Relaxed structures from a DFT study of these cases:
- a 2-atom Bi cluster on hydroxylated α-Al2O3(0001), with 15.3 bridging OH per nm²
- a single Bi adatom on hydroxylated α-Al2O3(0001), with 15.3 bridging OH per nm²
- a 3-atom Bi cluster on hydroxylated α-Al2O3(0001), with 15.3 bridging OH per nm²
- a 4-atom Bi cluster on hydroxylated α-Al2O3(0001), with 15.3 bridging OH per nm²
- a 5-atom Bi cluster on hydroxylated α-Al2O3(0001), with 15.3 bridging OH per nm²
- a 6-atom Bi cluster on hydroxylated α-Al2O3(0001), with 15.3 bridging OH per nm²

They can include metastable forms and reference structures, such as a clean host or a free molecule. Learned potentials proposed many of the starting structures, and made any amorphous part.

A slab (Al49Bi3H21O84, net moment 1 μB), relaxed in r2SCAN+rVV10 with the first 35 atoms held:
157
Lattice="12.5758 0 0 -6.2879 10.891 0 0 0 26" pbc="T T F"
Al 0.001 0 2
Al 8.085 1.556 2
Al 3.594 3.112 2
Al -0.897 4.668 2
Al 7.187 6.224 2
Al 2.696 7.78 2
Al -1.796 9.336 2
O 11.002 0.59 2.137
O 1.299 1.069 2.137
O 3.871 1.453 2.137
O 6.511 2.146 2.137
O 9.383 2.625 2.137
O -0.621 3.009 2.137
O 2.019 3.702 2.137
O 4.892 4.181 2.137
O 7.464 4.565 2.137
O -2.472 5.258 2.137
O 0.401 5.737 2.137
O 2.972 6.121 2.137
O 5.612 6.814 2.137
O -4.091 7.293 2.137
O -1.519 7.677 2.137
O 1.121 8.369 2.137
O 3.994 8.848 2.137
O 6.565 9.233 2.137
O -3.37 9.925 2.137
O -0.498 10.404 2.137
O 2.074 10.788 2.137
Al 5.39 1.038 3.002
Al 0.899 2.594 3.002
Al 8.984 4.149 3.002
Al 4.492 5.705 3.002
Al 0.001 7.261 3.002
Al -4.49 8.817 3.002
Al 3.594 10.373 3.002
Al 2.697 0.519 3.28
Al 10.779 2.075 3.28
Al 6.289 3.631 3.28
Al 1.797 5.188 3.281
Al -2.694 6.742 3.28
Al 5.39 8.297 3.281
Al 0.899 9.854 3.281
O 4.276 0.065 4.28
O 6.789 0.559 4.277
O 9.6 0.932 4.282
O -0.216 1.62 4.282
O 2.296 2.114 4.279
O 5.105 2.488 4.277
O 7.868 3.177 4.277
O 10.382 3.67 4.276
O 0.612 4.042 4.279
O 3.377 4.733 4.279
O 5.889 5.228 4.277
O 8.697 5.601 4.276
O -1.113 6.289 4.277
O 1.4 6.783 4.278
O 4.208 7.157 4.279
O 6.97 7.846 4.281
O -3.092 8.339 4.277
O -0.282 8.711 4.278
O 2.481 9.401 4.281
O 4.992 9.898 4.282
O -4.774 10.269 4.279
Al 0.003 -0.001 5.145
Al 8.084 1.555 5.149
Al -0.9 4.668 5.15
Al 3.595 3.11 5.151
Al 7.186 6.222 5.151
Al 2.696 7.778 5.154
Al -1.792 9.333 5.152
Al 5.388 1.036 5.61
Al 0.896 2.597 5.609
Al 8.979 4.153 5.609
Al 4.487 5.705 5.612
Al 0 7.26 5.613
Al -4.489 8.815 5.609
Al 3.59 10.375 5.615
O 8.361 0.12 6.465
O 11.189 0.483 6.491
O 1.109 0.966 6.475
O 3.869 1.676 6.461
O 6.692 2.032 6.464
O 9.189 2.518 6.455
O -0.628 3.219 6.466
O 2.205 3.588 6.463
O 4.706 4.075 6.464
O 7.46 4.789 6.461
O -2.285 5.149 6.454
O 0.215 5.626 6.461
O 2.971 6.346 6.465
O 5.796 6.701 6.467
O 8.298 7.187 6.466
O -1.52 7.9 6.462
O 1.307 8.257 6.469
O 3.809 8.746 6.469
O 6.562 9.456 6.458
O -3.183 9.813 6.463
O -0.682 10.298 6.466
Al 2.709 0.518 7.385
Al 10.755 2.083 7.385
Al 6.288 3.628 7.387
Al 1.799 5.183 7.394
Al -2.692 6.738 7.386
Al 5.389 8.292 7.383
Al 0.9 9.851 7.393
Al 12.572 0.002 7.707
Al 8.057 1.572 7.718
Al 3.572 3.133 7.722
Al -0.916 4.689 7.719
Al 7.165 6.24 7.724
Al 2.671 7.796 7.729
Al -1.815 9.352 7.723
O 0.625 4.197 8.544
O 6.939 0.442 8.611
O 9.606 1.116 8.578
O 2.44 1.999 8.599
H 0.363 2.2 8.599
O 5.112 2.653 8.565
O 7.66 3.096 8.618
O 10.516 3.561 8.562
H 8.411 3.714 8.637
O 3.171 4.652 8.625
O 6.039 5.109 8.608
O 8.707 5.767 8.563
O -1.323 6.206 8.622
O 1.54 6.663 8.602
O 4.218 7.332 8.569
O 6.765 7.767 8.623
O -2.943 8.222 8.608
H 7.529 8.367 8.636
O -0.276 8.878 8.568
O 2.271 9.319 8.63
O 5.162 9.787 8.626
O -4.753 10.425 8.552
O -2.219 10.874 8.627
H 4.821 0.599 8.66
O -0.373 1.552 8.662
H 3.923 5.266 8.656
H -0.566 6.815 8.658
H 3.02 9.937 8.67
H 7.327 0.169 9.445
H 6.425 4.827 9.441
H -2.553 7.93 9.436
H 5.578 9.445 9.422
H 9.689 1.431 9.485
H 2.795 1.738 9.453
H 5.278 2.902 9.474
H -1.868 3.402 9.493
H 0.763 4.364 9.481
H 8.886 5.989 9.476
H 1.878 6.376 9.453
H 4.373 7.574 9.481
H -0.109 9.127 9.477
H -4.517 10.579 9.466
Bi -0.373 1.168 11.173
Bi 9.956 2.661 12.21
Bi 0.111 3.801 12.277

A slab (Al49Bi3H21O84, net moment 1 μB), relaxed in r2SCAN+rVV10 with the first 35 atoms held:
157
Lattice="12.5758 0 0 -6.2879 10.891 0 0 0 26" pbc="T T F"
Al 0.001 0 2
Al 8.085 1.556 2
Al 3.594 3.112 2
Al -0.897 4.668 2
Al 7.187 6.224 2
Al 2.696 7.78 2
Al -1.796 9.336 2
O 11.002 0.59 2.137
O 1.299 1.069 2.137
O 3.871 1.453 2.137
O 6.511 2.146 2.137
O 9.383 2.625 2.137
O -0.621 3.009 2.137
O 2.019 3.702 2.137
O 4.892 4.181 2.137
O 7.464 4.565 2.137
O -2.472 5.258 2.137
O 0.401 5.737 2.137
O 2.972 6.121 2.137
O 5.612 6.814 2.137
O -4.091 7.293 2.137
O -1.519 7.677 2.137
O 1.121 8.369 2.137
O 3.994 8.848 2.137
O 6.565 9.233 2.137
O -3.37 9.925 2.137
O -0.498 10.404 2.137
O 2.074 10.788 2.137
Al 5.39 1.038 3.002
Al 0.899 2.594 3.002
Al 8.984 4.149 3.002
Al 4.492 5.705 3.002
Al 0.001 7.261 3.002
Al -4.49 8.817 3.002
Al 3.594 10.373 3.002
Al 2.695 0.519 3.279
Al 10.78 2.075 3.279
Al 6.289 3.631 3.279
Al 1.797 5.187 3.28
Al -2.694 6.743 3.279
Al 5.39 8.298 3.279
Al 0.899 9.854 3.279
O 4.275 0.065 4.28
O 6.788 0.56 4.278
O 9.597 0.933 4.278
O -0.216 1.622 4.28
O 2.297 2.115 4.278
O 5.106 2.489 4.279
O 7.869 3.177 4.281
O 10.382 3.671 4.278
O 0.615 4.044 4.279
O 3.377 4.732 4.281
O 5.89 5.226 4.278
O 8.699 5.6 4.279
O -1.114 6.288 4.281
O 1.399 6.783 4.278
O 4.208 7.155 4.279
O 6.971 7.844 4.28
O -3.092 8.339 4.278
O -0.284 8.712 4.279
O 2.478 9.401 4.28
O 4.991 9.895 4.277
O -4.774 10.268 4.277
Al -6.287 10.89 5.15
Al 8.086 1.555 5.152
Al 3.594 3.11 5.153
Al -0.896 4.666 5.153
Al 7.187 6.221 5.151
Al 2.695 7.778 5.152
Al -1.795 9.334 5.152
Al 5.387 1.038 5.611
Al 0.896 2.594 5.611
Al 8.98 4.15 5.61
Al 4.487 5.705 5.61
Al -0.002 7.261 5.611
Al -4.493 8.817 5.609
Al 3.59 10.374 5.609
O 8.362 0.122 6.466
O 11.184 0.482 6.465
O 1.111 0.964 6.467
O 3.869 1.676 6.466
O 6.693 2.034 6.469
O 9.196 2.522 6.467
O -0.622 3.232 6.467
O 2.202 3.589 6.47
O 4.705 4.076 6.467
O 7.462 4.788 6.464
O -2.289 5.144 6.47
O 0.214 5.632 6.468
O 2.97 6.344 6.465
O 5.796 6.699 6.468
O 8.299 7.187 6.466
O -1.52 7.9 6.465
O 1.303 8.256 6.47
O 3.803 8.741 6.46
O 6.563 9.455 6.457
O -3.187 9.812 6.469
O -0.684 10.3 6.467
Al 2.696 0.516 7.392
Al 10.78 2.073 7.389
Al 6.287 3.63 7.389
Al 1.798 5.185 7.391
Al -2.692 6.741 7.389
Al 5.386 8.296 7.381
Al 0.899 9.852 7.39
Al 12.554 0.018 7.717
Al 8.06 1.576 7.721
Al 3.57 3.13 7.725
Al -0.919 4.688 7.723
Al 7.166 6.241 7.719
Al 2.674 7.799 7.724
Al -1.818 9.355 7.723
O 6.938 0.443 8.612
O 9.599 1.107 8.58
O -0.423 1.536 8.635
O 2.443 1.996 8.611
O 5.112 2.656 8.57
O 7.661 3.099 8.629
O -2.041 3.553 8.616
H 8.414 3.715 8.649
O 0.621 4.211 8.572
O 3.17 4.653 8.63
O 6.042 5.114 8.614
O 8.706 5.766 8.57
O -1.321 6.209 8.63
O 1.549 6.666 8.613
O 4.216 7.326 8.572
O 6.772 7.771 8.62
O -2.943 8.221 8.613
H 7.521 8.393 8.624
O -0.277 8.878 8.571
O 2.275 9.323 8.63
O 5.126 9.779 8.574
H 3.031 9.934 8.645
O -4.771 10.428 8.562
O -2.22 10.876 8.63
H 4.821 0.599 8.655
H 0.334 2.148 8.657
H 3.923 5.268 8.655
H -0.567 6.824 8.654
H 7.341 0.156 9.435
H 2.831 1.708 9.441
H -1.631 3.27 9.437
H 6.442 4.822 9.438
H 1.949 6.385 9.44
H -2.542 7.939 9.439
H 5.471 9.516 9.434
H 9.734 1.429 9.472
H 5.274 2.918 9.476
H 0.785 4.483 9.475
H 8.879 6.027 9.474
H 4.374 7.595 9.479
H -0.117 9.146 9.476
H -4.612 10.65 9.481
Bi 6.573 8.324 11.823
Bi 5.022 10.747 11.962
Bi 5.548 9.469 14.453

A slab (Al49Bi3H21O84, net moment 1 μB), relaxed in r2SCAN+rVV10 with the first 35 atoms held:
157
Lattice="12.5758 0 0 -6.2879 10.891 0 0 0 26" pbc="T T F"
Al 0.001 0 2
Al 8.085 1.556 2
Al 3.594 3.112 2
Al -0.897 4.668 2
Al 7.187 6.224 2
Al 2.696 7.78 2
Al -1.796 9.336 2
O 11.002 0.59 2.137
O 1.299 1.069 2.137
O 3.871 1.453 2.137
O 6.511 2.146 2.137
O 9.383 2.625 2.137
O -0.621 3.009 2.137
O 2.019 3.702 2.137
O 4.892 4.181 2.137
O 7.464 4.565 2.137
O -2.472 5.258 2.137
O 0.401 5.737 2.137
O 2.972 6.121 2.137
O 5.612 6.814 2.137
O -4.091 7.293 2.137
O -1.519 7.677 2.137
O 1.121 8.369 2.137
O 3.994 8.848 2.137
O 6.565 9.233 2.137
O -3.37 9.925 2.137
O -0.498 10.404 2.137
O 2.074 10.788 2.137
Al 5.39 1.038 3.002
Al 0.899 2.594 3.002
Al 8.984 4.149 3.002
Al 4.492 5.705 3.002
Al 0.001 7.261 3.002
Al -4.49 8.817 3.002
Al 3.594 10.373 3.002
Al 2.695 0.519 3.28
Al 10.78 2.075 3.28
Al 6.288 3.631 3.28
Al 1.797 5.187 3.28
Al -2.694 6.743 3.28
Al 5.39 8.299 3.28
Al 0.899 9.854 3.28
O 4.276 0.066 4.281
O 6.788 0.56 4.278
O 9.598 0.932 4.278
O -0.216 1.621 4.28
O 2.298 2.115 4.278
O 5.106 2.488 4.279
O 7.868 3.177 4.28
O 10.381 3.671 4.278
O 0.615 4.044 4.279
O 3.377 4.733 4.28
O 5.89 5.227 4.277
O 8.699 5.6 4.279
O -1.114 6.289 4.281
O 1.398 6.783 4.278
O 4.207 7.156 4.279
O 6.971 7.845 4.28
O -3.092 8.338 4.279
O -0.283 8.712 4.279
O 2.479 9.401 4.28
O 4.992 9.895 4.278
O -4.774 10.268 4.279
Al 8.086 1.554 5.146
Al 3.594 3.111 5.15
Al -0.897 4.667 5.152
Al 7.187 6.223 5.151
Al 2.696 7.778 5.151
Al -1.795 9.333 5.152
Al -6.285 10.889 5.151
Al 5.387 1.038 5.612
Al 0.896 2.594 5.611
Al 8.98 4.15 5.609
Al 4.488 5.707 5.61
Al -0.003 7.261 5.612
Al -4.493 8.817 5.612
Al 3.592 10.372 5.61
O 8.358 0.119 6.459
O 11.187 0.478 6.465
O 1.113 0.964 6.466
O 3.868 1.676 6.463
O 6.694 2.034 6.47
O 9.199 2.518 6.462
O -0.623 3.233 6.463
O 2.203 3.589 6.467
O 4.704 4.076 6.463
O 7.46 4.788 6.463
O -2.289 5.145 6.468
O 0.214 5.631 6.465
O 2.969 6.344 6.463
O 5.796 6.703 6.466
O 8.3 7.186 6.466
O -1.521 7.9 6.464
O 1.304 8.258 6.467
O 3.807 8.743 6.465
O 6.564 9.456 6.463
O -3.186 9.814 6.468
O -0.684 10.3 6.466
Al 2.696 0.517 7.39
Al 10.785 2.073 7.387
Al 6.283 3.632 7.384
Al 1.797 5.185 7.389
Al -2.693 6.74 7.39
Al 5.391 8.297 7.388
Al 0.898 9.851 7.388
Al 12.555 0.019 7.722
Al 8.07 1.567 7.71
Al 3.569 3.13 7.72
Al -0.919 4.687 7.723
Al 7.165 6.245 7.722
Al 2.672 7.799 7.722
Al -1.819 9.355 7.724
O 6.945 0.45 8.614
O 9.608 1.097 8.561
O -0.423 1.541 8.627
O 2.449 1.998 8.612
O 5.114 2.663 8.574
O 7.685 3.108 8.605
O -2.048 3.554 8.608
H 8.434 3.733 8.6
O 0.621 4.21 8.568
O 3.171 4.653 8.626
O 6.032 5.114 8.598
H 3.923 5.269 8.645
O 8.705 5.763 8.568
O -1.321 6.207 8.629
O 1.548 6.666 8.61
O 4.213 7.325 8.569
O 6.763 7.764 8.629
O -2.943 8.221 8.609
O -0.277 8.884 8.571
O 2.272 9.322 8.626
O 5.142 9.778 8.61
H 3.027 9.934 8.647
O -4.769 10.435 8.57
O -2.22 10.875 8.63
H 4.821 0.599 8.662
H 0.33 2.156 8.654
H -0.568 6.822 8.654
H 7.516 8.379 8.653
H 7.339 0.151 9.438
H 2.846 1.716 9.44
H -1.664 3.271 9.442
H 1.941 6.383 9.438
H -2.556 7.939 9.441
H 5.536 9.495 9.438
H 9.791 1.313 9.476
H 5.234 2.941 9.484
H 0.786 4.467 9.475
H 6.368 4.87 9.465
H 8.869 6.009 9.478
H 4.376 7.586 9.475
H -0.116 9.146 9.477
H -4.604 10.698 9.475
Bi 7.556 2.743 11.504
Bi 5.642 1.865 13.699
Bi 7.747 3.648 14.28

A slab (Al49Bi3H21O84, net moment 1 μB), relaxed in r2SCAN+rVV10 with the first 35 atoms held:
157
Lattice="12.5758 0 0 -6.2879 10.891 0 0 0 26" pbc="T T F"
Al 0.001 0 2
Al 8.085 1.556 2
Al 3.594 3.112 2
Al -0.897 4.668 2
Al 7.187 6.224 2
Al 2.696 7.78 2
Al -1.796 9.336 2
O 11.002 0.59 2.137
O 1.299 1.069 2.137
O 3.871 1.453 2.137
O 6.511 2.146 2.137
O 9.383 2.625 2.137
O -0.621 3.009 2.137
O 2.019 3.702 2.137
O 4.892 4.181 2.137
O 7.464 4.565 2.137
O -2.472 5.258 2.137
O 0.401 5.737 2.137
O 2.972 6.121 2.137
O 5.612 6.814 2.137
O -4.091 7.293 2.137
O -1.519 7.677 2.137
O 1.121 8.369 2.137
O 3.994 8.848 2.137
O 6.565 9.233 2.137
O -3.37 9.925 2.137
O -0.498 10.404 2.137
O 2.074 10.788 2.137
Al 5.39 1.038 3.002
Al 0.899 2.594 3.002
Al 8.984 4.149 3.002
Al 4.492 5.705 3.002
Al 0.001 7.261 3.002
Al -4.49 8.817 3.002
Al 3.594 10.373 3.002
Al 2.695 0.518 3.283
Al 10.781 2.075 3.281
Al 6.288 3.632 3.281
Al 1.796 5.187 3.281
Al -2.694 6.743 3.282
Al 5.391 8.299 3.282
Al 0.899 9.853 3.282
O 4.277 0.067 4.283
O 6.789 0.563 4.285
O 9.599 0.933 4.279
O -0.215 1.62 4.28
O 2.299 2.115 4.278
O 5.11 2.489 4.285
O 7.866 3.175 4.283
O 10.379 3.668 4.278
O 0.614 4.044 4.277
O 3.377 4.733 4.279
O 5.891 5.226 4.278
O 8.696 5.598 4.279
O -1.114 6.29 4.279
O 1.399 6.783 4.277
O 4.208 7.156 4.28
O 6.97 7.845 4.279
O -3.092 8.338 4.279
O -0.282 8.714 4.28
O 2.479 9.401 4.281
O 4.992 9.894 4.278
O -4.773 10.267 4.279
Al 8.091 1.555 5.144
Al 3.592 3.111 5.147
Al -0.898 4.666 5.151
Al 7.186 6.224 5.151
Al 2.695 7.777 5.152
Al -1.795 9.333 5.155
Al -6.284 10.889 5.153
Al 5.387 1.039 5.617
Al 0.893 2.592 5.613
Al 8.982 4.151 5.612
Al 4.487 5.711 5.61
Al -0.004 7.259 5.613
Al -4.492 8.816 5.615
Al 3.597 10.369 5.611
O 8.357 0.117 6.459
O 11.188 0.477 6.465
O 1.115 0.963 6.466
O 3.872 1.678 6.47
O 6.693 2.039 6.503
O 9.188 2.516 6.472
O -0.626 3.231 6.459
O 2.201 3.589 6.465
O 4.7 4.079 6.462
O 7.458 4.773 6.472
O -2.285 5.148 6.455
O 0.215 5.63 6.464
O 2.969 6.343 6.465
O 5.799 6.7 6.463
O 8.298 7.181 6.462
O -1.52 7.902 6.465
O 1.305 8.256 6.467
O 3.807 8.741 6.467
O 6.564 9.455 6.464
O -3.184 9.813 6.47
O -0.683 10.303 6.472
Al 2.696 0.515 7.395
Al 10.791 2.072 7.398
Al 6.267 3.643 7.384
Al 1.793 5.184 7.393
Al -2.69 6.738 7.393
Al 5.394 8.295 7.391
Al 0.896 9.844 7.383
Al 12.556 0.02 7.726
Al 8.086 1.545 7.705
Al 3.561 3.129 7.712
Al -0.921 4.686 7.722
Al 7.173 6.248 7.723
Al 2.674 7.795 7.725
Al -1.822 9.35 7.733
O 8.713 5.757 8.545
O 6.961 0.448 8.633
O 9.616 1.092 8.565
O -0.424 1.54 8.623
O 2.449 1.999 8.61
O 5.108 2.689 8.601
O 10.504 3.562 8.566
H 8.48 3.722 8.625
O 0.618 4.209 8.565
O 3.172 4.652 8.623
O 6.043 5.114 8.596
H 3.913 5.282 8.635
O -1.32 6.206 8.621
O 1.546 6.666 8.608
O 4.215 7.32 8.569
O 6.763 7.763 8.626
O -2.95 8.218 8.603
O -0.274 8.886 8.569
O 2.274 9.323 8.623
O 5.139 9.777 8.606
H 3.036 9.928 8.645
O -4.768 10.436 8.572
O -2.22 10.875 8.634
H 4.822 0.594 8.678
H 0.316 2.167 8.668
O 7.723 3.096 8.673
H -0.567 6.818 8.655
H 7.518 8.374 8.662
H 7.392 0.093 9.416
H 2.83 1.723 9.447
H 5.511 9.507 9.448
H 9.811 1.31 9.48
H 5.121 3.104 9.467
H -1.842 3.361 9.482
H 0.763 4.432 9.484
H 6.344 4.96 9.499
H 8.871 5.903 9.484
H 1.91 6.389 9.451
H 4.386 7.564 9.479
H -2.623 7.927 9.458
H -0.111 9.113 9.484
H -4.604 10.682 9.481
Bi 7.405 2.701 11.098
Bi 10.045 3.09 12.24
Bi 8.101 5.298 12.212

A slab (Al49Bi3H21O84, net moment 1 μB), relaxed in r2SCAN+rVV10 with the first 35 atoms held:
157
Lattice="12.5758 0 0 -6.2879 10.891 0 0 0 26" pbc="T T F"
Al 0.001 0 2
Al 8.085 1.556 2
Al 3.594 3.112 2
Al -0.897 4.668 2
Al 7.187 6.224 2
Al 2.696 7.78 2
Al -1.796 9.336 2
O 11.002 0.59 2.137
O 1.299 1.069 2.137
O 3.871 1.453 2.137
O 6.511 2.146 2.137
O 9.383 2.625 2.137
O -0.621 3.009 2.137
O 2.019 3.702 2.137
O 4.892 4.181 2.137
O 7.464 4.565 2.137
O -2.472 5.258 2.137
O 0.401 5.737 2.137
O 2.972 6.121 2.137
O 5.612 6.814 2.137
O -4.091 7.293 2.137
O -1.519 7.677 2.137
O 1.121 8.369 2.137
O 3.994 8.848 2.137
O 6.565 9.233 2.137
O -3.37 9.925 2.137
O -0.498 10.404 2.137
O 2.074 10.788 2.137
Al 5.39 1.038 3.002
Al 0.899 2.594 3.002
Al 8.984 4.149 3.002
Al 4.492 5.705 3.002
Al 0.001 7.261 3.002
Al -4.49 8.817 3.002
Al 3.594 10.373 3.002
Al 2.697 0.519 3.28
Al 10.779 2.076 3.28
Al 6.288 3.631 3.28
Al 1.797 5.188 3.282
Al -2.694 6.742 3.28
Al 5.39 8.297 3.282
Al 0.899 9.854 3.282
O 4.276 0.065 4.28
O 6.789 0.558 4.277
O 9.601 0.932 4.283
O -0.217 1.619 4.283
O 2.295 2.113 4.279
O 5.105 2.488 4.278
O 7.867 3.178 4.278
O 10.382 3.67 4.276
O 0.613 4.042 4.279
O 3.376 4.733 4.28
O 5.889 5.227 4.277
O 8.698 5.601 4.277
O -1.113 6.29 4.277
O 1.4 6.782 4.279
O 4.208 7.157 4.28
O 6.97 7.846 4.281
O -3.092 8.338 4.278
O -0.282 8.712 4.279
O 2.48 9.401 4.282
O 4.992 9.897 4.283
O -4.773 10.269 4.28
Al 0.004 -0.001 5.144
Al 8.084 1.556 5.149
Al -0.9 4.668 5.149
Al 3.594 3.111 5.151
Al 7.186 6.222 5.151
Al 2.696 7.778 5.155
Al -1.792 9.333 5.152
Al 5.388 1.036 5.611
Al 0.896 2.597 5.61
Al 8.978 4.154 5.609
Al 4.487 5.705 5.613
Al -0.001 7.26 5.613
Al -4.489 8.815 5.61
Al 3.59 10.375 5.616
O 8.361 0.12 6.467
O 11.188 0.484 6.494
O 1.109 0.965 6.476
O 3.869 1.676 6.462
O 6.692 2.032 6.465
O 9.188 2.518 6.454
O -0.628 3.218 6.466
O 2.205 3.589 6.462
O 4.706 4.074 6.464
O 7.459 4.788 6.461
O -2.285 5.15 6.453
O 0.215 5.625 6.461
O 2.971 6.345 6.465
O 5.795 6.7 6.467
O 8.298 7.187 6.466
O -1.52 7.899 6.462
O 1.307 8.257 6.469
O 3.809 8.746 6.47
O 6.562 9.455 6.458
O -3.183 9.813 6.463
O -0.682 10.298 6.467
Al 2.709 0.518 7.387
Al 10.753 2.085 7.384
Al 6.287 3.628 7.388
Al 1.799 5.183 7.395
Al -2.692 6.738 7.386
Al 5.388 8.291 7.383
Al 0.9 9.85 7.394
Al 12.573 0 7.706
Al 8.056 1.572 7.719
Al 3.572 3.133 7.723
Al -0.915 4.689 7.72
Al 7.165 6.239 7.724
Al 2.671 7.795 7.73
Al -1.815 9.352 7.723
O 0.624 4.197 8.544
O 6.938 0.442 8.611
O 9.604 1.12 8.584
O 2.437 2.001 8.596
H 0.366 2.2 8.605
O 5.111 2.653 8.566
O 7.66 3.096 8.619
O 10.516 3.562 8.558
H 8.41 3.716 8.635
O 3.171 4.651 8.626
O 6.038 5.11 8.609
O 8.707 5.766 8.563
O -1.324 6.205 8.622
O 1.539 6.664 8.601
O 4.218 7.331 8.569
O 6.764 7.767 8.623
O -2.944 8.222 8.609
H 7.53 8.366 8.636
O -0.277 8.878 8.569
O 2.271 9.318 8.632
O 5.163 9.788 8.627
O -4.753 10.425 8.552
O -2.22 10.873 8.627
H 4.818 0.6 8.662
O -0.371 1.552 8.667
H 3.922 5.266 8.657
H -0.567 6.815 8.659
H 3.02 9.935 8.673
H 7.323 0.17 9.448
H 6.422 4.828 9.442
H -2.558 7.931 9.438
H 5.579 9.44 9.42
H 9.681 1.449 9.487
H 2.774 1.749 9.459
H 5.276 2.899 9.476
H -1.883 3.411 9.495
H 0.767 4.355 9.483
H 8.889 5.982 9.477
H 1.867 6.376 9.457
H 4.376 7.567 9.482
H -0.108 9.122 9.479
H -4.513 10.571 9.466
Bi -0.396 1.141 11.145
Bi 10.112 2.855 12.221
Bi 0.366 3.704 12.268

A slab (Al49Bi3H21O84, net moment 1 μB), relaxed in r2SCAN+rVV10 with the first 35 atoms held:
157
Lattice="12.5758 0 0 -6.2879 10.891 0 0 0 26" pbc="T T F"
Al 0.001 0 2
Al 8.085 1.556 2
Al 3.594 3.112 2
Al -0.897 4.668 2
Al 7.187 6.224 2
Al 2.696 7.78 2
Al -1.796 9.336 2
O 11.002 0.59 2.137
O 1.299 1.069 2.137
O 3.871 1.453 2.137
O 6.511 2.146 2.137
O 9.383 2.625 2.137
O -0.621 3.009 2.137
O 2.019 3.702 2.137
O 4.892 4.181 2.137
O 7.464 4.565 2.137
O -2.472 5.258 2.137
O 0.401 5.737 2.137
O 2.972 6.121 2.137
O 5.612 6.814 2.137
O -4.091 7.293 2.137
O -1.519 7.677 2.137
O 1.121 8.369 2.137
O 3.994 8.848 2.137
O 6.565 9.233 2.137
O -3.37 9.925 2.137
O -0.498 10.404 2.137
O 2.074 10.788 2.137
Al 5.39 1.038 3.002
Al 0.899 2.594 3.002
Al 8.984 4.149 3.002
Al 4.492 5.705 3.002
Al 0.001 7.261 3.002
Al -4.49 8.817 3.002
Al 3.594 10.373 3.002
Al 2.695 0.519 3.28
Al 10.78 2.075 3.28
Al 6.289 3.631 3.28
Al 1.797 5.187 3.281
Al -2.694 6.743 3.28
Al 5.39 8.298 3.28
Al 0.899 9.854 3.28
O 4.275 0.066 4.281
O 6.788 0.559 4.279
O 9.597 0.933 4.278
O -0.216 1.622 4.28
O 2.297 2.115 4.279
O 5.106 2.488 4.279
O 7.869 3.178 4.281
O 10.382 3.671 4.279
O 0.615 4.044 4.279
O 3.377 4.733 4.281
O 5.89 5.226 4.278
O 8.7 5.6 4.279
O -1.114 6.289 4.281
O 1.398 6.782 4.279
O 4.208 7.155 4.279
O 6.971 7.844 4.28
O -3.093 8.338 4.278
O -0.283 8.711 4.279
O 2.478 9.401 4.28
O 4.991 9.895 4.277
O -4.774 10.268 4.277
Al 7.187 6.222 5.149
Al -6.287 10.89 5.148
Al 8.085 1.555 5.15
Al 3.594 3.11 5.152
Al -0.897 4.666 5.151
Al 2.696 7.778 5.151
Al -1.795 9.334 5.151
Al 5.386 1.038 5.612
Al 0.896 2.594 5.612
Al 8.98 4.15 5.611
Al 4.487 5.705 5.611
Al -0.002 7.262 5.612
Al -4.493 8.818 5.61
Al 3.59 10.374 5.61
O 8.36 0.121 6.464
O 11.185 0.483 6.463
O 1.111 0.963 6.466
O 3.867 1.676 6.463
O 6.694 2.035 6.467
O 9.196 2.521 6.466
O -0.624 3.231 6.465
O 2.203 3.589 6.469
O 4.705 4.075 6.466
O 7.46 4.788 6.463
O -2.288 5.145 6.468
O 0.214 5.631 6.466
O 2.97 6.343 6.464
O 5.796 6.701 6.467
O 8.299 7.187 6.465
O -1.522 7.9 6.463
O 1.304 8.258 6.468
O 3.803 8.74 6.459
O 6.561 9.454 6.455
O -3.186 9.813 6.466
O -0.684 10.299 6.466
Al 2.695 0.516 7.391
Al 10.779 2.073 7.388
Al 6.287 3.629 7.389
Al 1.798 5.185 7.39
Al -2.692 6.741 7.388
Al 5.386 8.296 7.38
Al 0.899 9.852 7.389
Al 12.554 0.018 7.716
Al 8.059 1.576 7.719
Al 3.569 3.13 7.724
Al -0.919 4.688 7.722
Al 7.166 6.241 7.718
Al 2.673 7.798 7.723
Al -1.819 9.355 7.722
O 6.937 0.443 8.611
O 9.598 1.107 8.579
O -0.422 1.536 8.633
O 2.443 1.997 8.61
O 5.112 2.657 8.57
O 7.661 3.097 8.629
O -2.041 3.554 8.614
H 8.412 3.714 8.649
O 0.62 4.212 8.572
O 3.169 4.651 8.63
O 6.042 5.114 8.613
O 8.706 5.765 8.568
O -1.321 6.208 8.629
O 1.55 6.666 8.612
O 4.215 7.326 8.571
O 6.772 7.771 8.618
O -2.943 8.222 8.612
H 7.52 8.393 8.622
O -0.278 8.88 8.57
O 2.273 9.322 8.629
O 5.125 9.779 8.573
H 3.029 9.934 8.646
O -4.771 10.429 8.562
O -2.221 10.875 8.629
H 4.82 0.599 8.654
H 0.334 2.147 8.656
H 3.921 5.267 8.656
H -0.568 6.824 8.653
H 7.338 0.157 9.435
H 2.829 1.708 9.441
H -1.633 3.271 9.436
H 6.44 4.822 9.437
H 1.947 6.385 9.44
H -2.544 7.939 9.438
H 5.467 9.517 9.434
H 9.733 1.428 9.471
H 5.274 2.916 9.476
H 0.785 4.481 9.474
H 8.881 6.023 9.473
H 4.373 7.595 9.478
H -0.117 9.144 9.475
H -4.613 10.647 9.48
Bi 6.611 8.351 11.818
Bi 5.067 10.775 11.968
Bi 5.604 9.491 14.458
